Relaxed structures from a DFT study of In on Hf's site next to Si on Hf's site in HfO2 (P21/c)

They can include metastable forms and reference structures, such as a clean host or a free molecule. Learned potentials proposed many of the starting structures, and made any amorphous part.

A periodic cell (Hf46InO96Si, charge -1), relaxed in HSE06:
144
Lattice="-4.2463 10.3485 -5.2284 4.2463 10.3485 5.2284 11.134 -5.1742 -5.2284" pbc="T T T"
Hf 7.773 7.536 -8.937
O 6.154 6.48 -8.032
O 6.662 3.907 -7.73
O 6.688 9.086 -7.729
O 3.393 6.879 -7.065
O 8.549 6.89 -7.091
O 8.524 1.777 -6.969
Hf -0.001 7.983 -6.758
Hf 5.13 7.951 -6.763
Hf 5.118 2.812 -6.742
Hf 7.346 0.216 -6.317
In 7.387 5.346 -6.323
Hf 2.216 5.393 -6.313
Hf 2.241 10.579 -6.339
Hf 7.361 10.562 -6.326
O 9.021 -0.907 -6.038
O 3.923 4.288 -6.018
O -1.218 9.429 -5.993
O 9.051 9.443 -6
O 3.937 9.472 -6.036
O 9.298 4.412 -5.635
O 10.87 -3.859 -5.386
O 0.66 11.68 -5.383
O 5.774 1.323 -5.34
O 10.857 1.293 -5.331
O 0.642 6.506 -5.345
O 5.729 6.533 -5.314
O 5.791 11.683 -5.329
O 10.91 11.69 -5.321
O 6.24 3.813 -5.094
O 1.128 9.025 -5.131
O 6.241 9.035 -5.112
O -2.162 11.251 -4.473
O 2.984 11.26 -4.471
O 8.101 0.913 -4.442
O 2.956 6.053 -4.435
O 8.101 11.234 -4.431
O 8.026 6.051 -4.326
Hf 4.667 10.139 -4.151
Hf 9.81 -0.222 -4.133
Hf 4.686 4.974 -4.149
Si 9.272 5.041 -4.057
Hf -0.451 10.142 -4.148
Hf 9.805 10.118 -4.139
Hf 9.8 15.316 -4.136
Hf 11.983 7.471 -3.795
Hf 6.912 2.385 -3.704
Hf 12.023 2.399 -3.706
Hf 1.771 7.549 -3.704
Hf 6.835 7.583 -3.691
Hf 1.776 12.723 -3.706
Hf 6.911 12.71 -3.682
Hf 12.049 12.753 -3.652
O 8.594 -1.699 -3.421
O 3.482 3.478 -3.409
O 3.493 8.639 -3.423
O 8.584 8.634 -3.403
O -1.648 13.831 -3.438
O 3.481 13.843 -3.389
O 8.613 13.813 -3.396
O 8.662 3.682 -3.324
O -1.689 8.764 -3.254
O 10.306 5.974 -3.081
O 5.36 1.284 -2.755
O 0.218 11.61 -2.797
O 5.337 16.794 -2.762
O 10.442 1.222 -2.723
O 0.196 6.446 -2.71
O 5.308 6.429 -2.714
O 5.333 11.604 -2.723
O 10.494 11.569 -2.715
O 0.685 9.101 -2.551
O 5.805 -1.236 -2.505
O 0.628 3.905 -2.489
O 5.81 3.923 -2.496
O 10.889 8.994 -2.501
O 5.801 9.094 -2.498
O 0.685 14.277 -2.501
O 5.799 14.267 -2.472
O 11.092 3.672 -2.307
O 7.688 1.723 -1.869
O 12.639 6.838 -1.891
O 2.547 12.042 -1.854
O 12.852 1.622 -1.834
O 2.534 1.688 -1.838
O 2.517 6.882 -1.824
O 7.607 6.898 -1.801
O 7.66 12.039 -1.814
O 2.542 17.218 -1.82
Hf -0.895 13.152 -1.559
Hf 4.228 2.815 -1.533
Hf 9.413 2.807 -1.487
Hf 4.224 7.971 -1.521
Hf 9.289 8.007 -1.511
Hf 4.218 13.156 -1.519
Hf -0.827 8.027 -1.436
Hf 1.326 0.212 -1.089
Hf 11.581 5.281 -1.132
Hf 1.316 5.389 -1.078
Hf 6.459 5.384 -1.073
Hf 1.332 10.539 -1.084
Hf 6.44 10.575 -1.079
Hf 1.328 15.746 -1.069
O 3.037 4.294 -0.81
O 8.161 4.274 -0.758
O 13.323 4.278 -0.786
O 3.129 9.51 -0.826
O 8.164 9.47 -0.78
O 3.037 14.644 -0.772
O -0.085 11.8 -0.251
O 10.022 6.492 -0.227
O 4.887 6.508 -0.105
O 4.908 11.693 -0.111
O 0.523 8.88 -0.005
O 0.208 3.828 0.101
O 5.353 3.85 0.113
O 5.399 9.015 0.123
O 10.476 9.026 0.119
O 5.357 14.203 0.136
O 0.249 14.251 0.136
O 0.256 19.374 0.136
O 10.471 3.847 0.173
O 2.073 6.045 0.778
O 12.31 6.029 0.763
O 7.215 6.071 0.791
O 2.126 11.217 0.78
O 7.215 11.241 0.791
O 2.108 16.451 0.821
Hf 3.781 4.969 1.086
Hf 8.912 4.96 1.096
Hf 3.806 10.115 1.084
Hf 8.929 10.146 1.1
Hf 3.778 15.3 1.106
Hf 6.026 7.547 1.539
Hf 11.165 7.533 1.491
Hf 6.019 12.725 1.53
O 2.651 8.621 1.823
O 7.736 8.658 1.829
O 2.566 13.782 1.788
O 4.468 6.427 2.509
O 4.443 11.598 2.492
O 4.947 9.082 2.74
Hf 3.365 7.955 3.709
Hf 3.288 13.121 3.669

A periodic cell (Hf46InO96Si, charge -1), relaxed in DD-r2SCAN (22% exact exchange):
144
Lattice="-4.2408 10.328 -5.2028 4.2408 10.328 5.2028 11.0645 -5.164 -5.2028" pbc="T T T"
Hf 7.704 7.523 -8.891
O 6.093 6.462 -7.982
O 6.608 3.902 -7.696
O 6.635 9.07 -7.694
O 3.339 6.884 -7.013
O 8.47 6.89 -7.036
O 8.445 1.791 -6.918
Hf 5.073 2.803 -6.708
Hf 5.083 7.933 -6.727
Hf -0.022 7.963 -6.724
Hf 7.286 0.212 -6.285
In 7.327 5.333 -6.291
Hf 2.182 5.379 -6.28
Hf 7.299 10.537 -6.293
Hf 2.207 10.554 -6.307
O 8.97 -0.887 -6.023
O 3.897 4.298 -6.004
O -1.22 9.427 -5.978
O 8.998 9.442 -5.984
O 3.909 9.47 -6.02
O 9.236 4.418 -5.616
O 10.792 -3.849 -5.351
O 5.722 1.323 -5.307
O 10.781 1.294 -5.3
O 0.614 6.495 -5.312
O 5.679 6.521 -5.284
O 0.632 11.658 -5.349
O 5.738 11.662 -5.296
O 10.831 11.668 -5.288
O 6.2 3.806 -5.074
O 1.111 9.005 -5.108
O 6.198 9.015 -5.09
O 8.036 0.895 -4.404
O 2.913 6.023 -4.396
O -2.179 11.213 -4.435
O 2.94 11.22 -4.431
O 8.03 11.191 -4.389
O 7.955 6.018 -4.287
Hf 9.749 -0.219 -4.11
Hf 4.65 4.967 -4.127
Hf -0.462 10.125 -4.126
Hf 4.63 10.122 -4.128
Hf 9.743 10.102 -4.118
Hf 9.737 15.288 -4.114
Si 9.212 5.031 -4.036
Hf 11.908 7.462 -3.771
Hf 6.865 2.384 -3.685
Hf 11.951 2.394 -3.686
Hf 1.746 7.537 -3.684
Hf 6.787 7.569 -3.674
Hf 1.751 12.7 -3.685
Hf 6.86 12.688 -3.661
Hf 11.972 12.732 -3.634
O 8.552 -1.713 -3.418
O 3.466 3.452 -3.408
O 3.474 8.605 -3.419
O 8.546 8.593 -3.404
O -1.64 13.784 -3.435
O 3.464 13.796 -3.386
O 8.57 13.767 -3.396
O 8.62 3.66 -3.321
O -1.686 8.734 -3.248
O 10.231 5.965 -3.05
O 0.199 11.585 -2.773
O 10.374 1.22 -2.702
O 5.317 1.28 -2.735
O 0.176 6.433 -2.691
O 5.265 6.415 -2.696
O 10.423 11.547 -2.695
O 5.288 11.579 -2.703
O 5.294 16.758 -2.741
O 5.773 -1.233 -2.497
O 0.621 3.898 -2.481
O 5.778 3.917 -2.487
O 10.832 8.983 -2.493
O 0.675 9.085 -2.537
O 5.767 9.079 -2.489
O 0.678 14.249 -2.491
O 5.767 14.24 -2.463
O 11.033 3.67 -2.302
O 12.557 6.844 -1.863
O 12.77 1.635 -1.805
O 2.501 1.702 -1.812
O 7.631 1.735 -1.844
O 2.483 6.885 -1.797
O 7.548 6.903 -1.775
O 2.511 12.035 -1.825
O 7.6 12.034 -1.786
O 2.509 17.202 -1.795
Hf 4.202 2.805 -1.524
Hf 9.361 2.8 -1.478
Hf 4.195 7.954 -1.511
Hf 9.241 7.984 -1.506
Hf -0.898 13.122 -1.548
Hf 4.191 13.126 -1.508
Hf -0.834 8.01 -1.425
Hf 1.312 0.21 -1.083
Hf 11.515 5.27 -1.127
Hf 1.302 5.374 -1.072
Hf 6.419 5.371 -1.068
Hf 1.314 10.516 -1.073
Hf 6.402 10.55 -1.073
Hf 1.313 15.712 -1.064
O 3.03 4.303 -0.821
O 8.127 4.283 -0.768
O 13.264 4.289 -0.799
O 3.116 9.508 -0.834
O 8.134 9.467 -0.795
O 3.03 14.634 -0.783
O 9.962 6.48 -0.216
O -0.101 11.775 -0.236
O 4.852 6.497 -0.098
O 4.874 11.671 -0.104
O 0.515 8.864 0.002
O 0.21 3.818 0.098
O 5.33 3.839 0.11
O 5.373 8.994 0.118
O 10.43 9.006 0.113
O 0.251 14.221 0.131
O 5.334 14.173 0.131
O 0.257 19.333 0.131
O 10.423 3.838 0.168
O 2.049 6.013 0.791
O 7.164 6.04 0.805
O 12.236 6.001 0.777
O 2.1 11.178 0.796
O 7.166 11.199 0.805
O 2.085 16.404 0.834
Hf 3.765 4.961 1.083
Hf 8.87 4.953 1.092
Hf 3.787 10.098 1.08
Hf 8.887 10.128 1.094
Hf 3.761 15.274 1.102
Hf 5.996 7.535 1.532
Hf 11.109 7.522 1.485
Hf 5.989 12.702 1.523
O 2.654 8.583 1.8
O 7.714 8.621 1.803
O 2.567 13.74 1.766
O 4.444 6.411 2.503
O 4.418 11.574 2.486
O 4.934 9.067 2.723
Hf 3.357 7.938 3.693
Hf 3.28 13.091 3.653

A periodic cell (Hf46InO96Si, charge -1), relaxed in r2SCAN:
144
Lattice="-4.2421 10.3633 -5.2226 4.2421 10.3633 5.2226 11.0983 -5.1817 -5.2226" pbc="T T T"
Hf 7.736 7.544 -8.927
O 6.118 6.482 -8.014
O 6.635 3.911 -7.727
O 6.666 9.102 -7.721
O 8.504 6.921 -7.063
O 3.36 6.908 -7.037
O 8.477 1.797 -6.942
Hf 5.107 7.966 -6.751
Hf 5.094 2.816 -6.732
Hf -0.01 7.995 -6.748
Hf 7.311 0.218 -6.311
Hf 2.195 5.403 -6.307
In 7.35 5.355 -6.318
Hf 2.221 10.596 -6.332
Hf 7.325 10.579 -6.319
O 8.999 -0.889 -6.049
O 3.913 4.314 -6.029
O -1.214 9.462 -6.004
O 3.926 9.502 -6.045
O 9.028 9.477 -6.01
O 9.269 4.431 -5.642
O 10.822 -3.861 -5.373
O 0.638 11.699 -5.371
O 5.739 1.328 -5.33
O 10.81 1.3 -5.322
O 0.62 6.518 -5.335
O 5.692 6.546 -5.303
O 5.756 11.702 -5.319
O 10.862 11.709 -5.31
O 6.223 3.817 -5.091
O 1.125 9.035 -5.124
O 6.224 9.046 -5.108
O 8.063 0.898 -4.418
O 2.928 6.043 -4.409
O -2.176 11.249 -4.448
O 8.056 11.229 -4.403
O 2.955 11.257 -4.445
O 7.983 6.043 -4.303
Hf 9.78 -0.225 -4.124
Hf 4.667 4.979 -4.14
Si 9.243 5.045 -4.051
Hf 9.774 10.13 -4.131
Hf -0.455 10.154 -4.14
Hf 4.649 10.151 -4.142
Hf 9.766 15.335 -4.129
Hf 11.941 7.483 -3.785
Hf 6.885 2.386 -3.7
Hf 11.981 2.399 -3.702
Hf 1.755 7.558 -3.699
Hf 6.805 7.592 -3.688
Hf 1.759 12.739 -3.701
Hf 6.88 12.726 -3.678
Hf 12.003 12.769 -3.65
O -1.637 13.83 -3.452
O 8.576 -1.72 -3.435
O 3.477 3.464 -3.423
O 3.487 8.633 -3.435
O 8.57 8.622 -3.419
O 3.476 13.842 -3.402
O 8.591 13.813 -3.412
O 8.644 3.669 -3.335
O -1.685 8.761 -3.265
O 10.267 5.984 -3.059
O 0.202 11.623 -2.784
O 5.307 16.816 -2.754
O 10.398 1.223 -2.715
O 5.33 1.284 -2.747
O 5.277 6.436 -2.707
O 0.179 6.453 -2.703
O 5.3 11.617 -2.715
O 10.447 11.585 -2.708
O 5.793 -1.235 -2.503
O 0.63 3.912 -2.487
O 5.798 3.932 -2.494
O 10.865 9.014 -2.499
O 0.685 9.116 -2.544
O 5.789 9.11 -2.496
O 0.688 14.299 -2.499
O 5.787 14.29 -2.471
O 11.065 3.682 -2.311
O 12.593 6.867 -1.868
O 12.803 1.642 -1.809
O 2.51 1.709 -1.815
O 7.652 1.741 -1.848
O 2.493 6.911 -1.8
O 7.571 6.925 -1.78
O 2.521 12.078 -1.829
O 7.62 12.075 -1.791
O 2.518 17.262 -1.798
Hf -0.958 2.778 -1.553
Hf -0.895 13.174 -1.552
Hf 4.216 2.82 -1.527
Hf 9.386 2.815 -1.482
Hf 4.209 7.986 -1.514
Hf 9.266 8.018 -1.509
Hf 4.204 13.177 -1.513
Hf -0.831 8.04 -1.43
Hf 1.314 0.215 -1.089
Hf 11.54 5.293 -1.135
Hf 1.306 5.398 -1.078
Hf 6.433 5.394 -1.073
Hf 1.316 10.557 -1.08
Hf 6.414 10.591 -1.078
Hf 1.316 15.77 -1.069
O 3.037 4.32 -0.827
O 8.146 4.299 -0.774
O 13.294 4.304 -0.805
O 3.122 9.541 -0.84
O 8.151 9.501 -0.799
O 3.037 14.685 -0.788
O 9.983 6.504 -0.219
O -0.107 11.815 -0.237
O 4.86 6.52 -0.1
O 4.881 11.712 -0.107
O 0.52 8.896 0.005
O 0.214 3.832 0.1
O 5.346 3.852 0.113
O 5.389 9.025 0.121
O 10.457 9.037 0.117
O 5.35 14.221 0.134
O 0.256 14.269 0.134
O 0.261 19.398 0.132
O 10.45 3.851 0.17
O 2.054 6.034 0.798
O 12.265 6.021 0.782
O 7.18 6.06 0.812
O 2.104 11.216 0.801
O 7.182 11.237 0.811
O 2.09 16.458 0.84
Hf 3.774 4.974 1.089
Hf 8.89 4.966 1.098
Hf 3.795 10.128 1.086
Hf 8.907 10.158 1.101
Hf 3.77 15.321 1.108
Hf 11.13 7.542 1.488
Hf 6.006 7.556 1.536
Hf 5.999 12.741 1.528
O 2.655 8.613 1.804
O 7.728 8.65 1.807
O 2.57 13.786 1.77
O 4.447 6.433 2.51
O 4.421 11.613 2.493
O 4.945 9.099 2.735
Hf 3.361 7.969 3.708
